Calculated properties

r²SCAN gives an In atom (bonded to 5 O; 3.92 Å from the defect) at an O vacancy (charge 0; the missing O was bonded to 1 In, 1 Ga and 1 Zn; nearest metals Zn at 1.4 Å, Ga at 1.7 Å, In at 1.9 Å, Zn at 2.8 Å and Zn at 3.4 Å) in amorphous InGaZnO4 of low density (5.53 g/cm³) (remark: not checked against measurements; a learned potential made the glass; with the core hole its sign may differ) an initial-state In 1s binding-energy shift (relative to its element's mean in the defect-free film) of -0.41 eV and an initial-state In 1s binding-energy shift (relative to the same atom without the defect) of 0.02 eV.